Simulation summary

Task: estimate the DFT-PBE result for FeYTe₃ (Pm3̄m, #221).
Answer: ΔE_f -0.13 eV atom⁻¹